Computed values

r2SCAN meta-GGA predicts that MgZr2Pd2 [No. 136] has an elastic stiffness C11 of 154 GPa, an elastic stiffness C12 of 100 GPa, an elastic stiffness C13 of 106 GPa, an elastic stiffness C33 of 174 GPa, an elastic stiffness C44 of 44.3 GPa and an elastic stiffness C66 of 58.2 GPa.

r2SCAN+rVV10 predicts that NaSbF4 [No. 14] has an elastic stiffness C44 of 5.1 GPa, an elastic stiffness C55 of 13.3 GPa, an elastic stiffness C66 of 10.4 GPa, an elastic stiffness C15 of -10.2 GPa, an elastic stiffness C25 of -7.9 GPa and an elastic stiffness C35 of -5.0 GPa.

r2SCAN+rVV10 gives CsCeP2S6 [P21/c] an elastic stiffness C11 of 35.3 GPa, an elastic stiffness C12 of 15.2 GPa, an elastic stiffness C13 of 15.8 GPa, an elastic stiffness C22 of 43.7 GPa, an elastic stiffness C23 of 24.3 GPa and an elastic stiffness C33 of 54.3 GPa.

r2SCAN+U gives Na5MnZr2F15 [No. 63] an elastic stiffness C44 of 34.4 GPa, an elastic stiffness C55 of 18.8 GPa and an elastic stiffness C66 of 19.9 GPa.

r2SCAN meta-GGA gives Cu5Ag2 [No. 139] an elastic stiffness C11 of 168 GPa, an elastic stiffness C12 of 108 GPa, an elastic stiffness C13 of 134 GPa, an elastic stiffness C33 of 141 GPa, an elastic stiffness C44 of 71.9 GPa and an elastic stiffness C66 of 57.3 GPa.

r2SCAN meta-GGA predicts that YCuS2 [No. 10] has an elastic stiffness C11 of 139 GPa, an elastic stiffness C12 of 47.1 GPa, an elastic stiffness C13 of 38.1 GPa, an elastic stiffness C22 of 151 GPa, an elastic stiffness C23 of 34.6 GPa and an elastic stiffness C33 of 123 GPa.

r2SCAN meta-GGA predicts that CoNi3Pt [No. 11] has an elastic stiffness C46 of 15.6 GPa.

r2SCAN meta-GGA predicts that V12Rh3Si [No. 47] has an elastic stiffness C11 of 421 GPa, an elastic stiffness C12 of 132 GPa, an elastic stiffness C13 of 129 GPa, an elastic stiffness C22 of 412 GPa, an elastic stiffness C23 of 136 GPa and an elastic stiffness C33 of 421 GPa.

r2SCAN meta-GGA gives YSn [No. 63] an elastic stiffness C44 of 52.9 GPa, an elastic stiffness C55 of 57.7 GPa and an elastic stiffness C66 of 37.9 GPa.

r2SCAN meta-GGA gives Ir3Se8 [No. 148] an elastic stiffness C15 of 0.6 GPa.

r2SCAN meta-GGA gives Nb2Co3Pt4 [No. 12] an elastic stiffness C11 of 407 GPa, an elastic stiffness C12 of 169 GPa, an elastic stiffness C13 of 148 GPa, an elastic stiffness C22 of 305 GPa, an elastic stiffness C23 of 199 GPa and an elastic stiffness C33 of 345 GPa.

r2SCAN+U predicts that Na2NiO2 [No. 36] has an elastic stiffness C44 of 53.9 GPa, an elastic stiffness C55 of 6.4 GPa and an elastic stiffness C66 of 37.1 GPa.